Simulation summary

Formula, Space group, System, Method, Remark, Result
BaScSiF, P4/nmm, +0.75% biaxial strain in the (100) plane, GW (G0W0 from r2SCAN), -, computed smallest direct gap 1.727 eV
Ni3IrZr2, R-3m, -, SevenNet-0 (machine-learned potential), -, shear modulus (Hill average) 48.79 GPa; Young's modulus (Hill average) 134.4 GPa; elastic constant C11 267.7 GPa; elastic constant C12 155.2 GPa; elastic constant C13 140.9 GPa; elastic constant C33 238.0 GPa
ordered In0.5Al0.25Ga0.25S0.25Se0.75, Cm, -, r2SCAN+D3(BJ)-ATM+SOC, -, computed band gap 1.49 eV
Ag2CdSiSeTe3, Cm, "-3.6% biaxial strain in the (100) plane, other dimensions held", HSE06, -, computed band gap 1.35 eV
ordered TiPtGe0.75Si0.25, Amm2, -, r2SCAN, doubtful, mean electron mass 0.59 m_e
In4N3Sb, P3m1, on the lattice of In4N3As, AM05, -, computed band gap 0.00 eV
Na2LiMoF6, Fm-3m, -, LDA, -, energy of formation -2.68 eV/atom
CdNa2F6, Fm-3m, -, rSCAN, "doubtful: a missing or small moment may come from starting with too little spin, or none", density of states within about 0.2 eV of the Fermi level 0.751 states/eV per atom
K2NaAuO, P4/mmm, -, PBEsol, -, elastic Debye temperature 211.9 K
Cd3ZnS3Se, P3m1, -, Stillinger-Weber (force field), -, lowest optical phonon at the zone centre (negative if imaginary) 56.12 cm⁻¹
ordered Hg0.8Mg0.2Se0.8Te0.2, Imm2, -, PBEsol, without LO-TO splitting, top optical phonon 275 cm-1
SnAg5, P-62m, "+2% biaxial strain in the (0001) plane, other dimensions held", optB86b-vdW, -, density of states within about 0.2 eV of the Fermi level 0.335 states/eV per atom
ordered MgS0.8Te0.2, I-4m2, +2.25% biaxial strain in the (001) plane, SevenNet-0 (machine-learned potential), without LO-TO splitting, top optical phonon 328 cm-1
NbPtS2Se2, P-3m1, -, optB88-vdW, -, density of states within about 0.2 eV of the Fermi level 0.510 states/eV per atom; shear modulus (Hill average) 23.51 GPa; Young's modulus (Hill average) 59.41 GPa; elastic constant C11 130.0 GPa; elastic constant C12 38.45 GPa; elastic constant C13 19.81 GPa
Hf4O, Pm-3m, -, r2SCAN, -, density of states within about 0.2 eV of the Fermi level 0.639 states/eV per atom
AlPbCsCl6, P312, -, r2SCAN, -, mean electron mass 1.30 m_e